Calculated properties

## Zn2SSe (P3m1), (11-20) surface, 9.6 Å film
MACE-MPA-0 (machine-learned potential) results
surface energy: 0.32 J/m^2

## Ta2NbGe6(001) surface (No. 21), slab thickness = 20.2 Å
RPBE results
remark: doubtful: it includes the strain energy of another functional's geometry
surface energy: 1.48 J/m^2

## BeZnSe2 (P3m1), (11-20) surface, 3.9 Å film
HSE06@PBE results
calculated smallest direct gap: 4.300 eV

## CoAuC2Se2(010) surface (No. 7), slab thickness = 11.3 Å
r2SCAN+rVV10 results
remark: doubtful: it includes the strain energy of another functional's geometry
surface energy: 0.46 J/m^2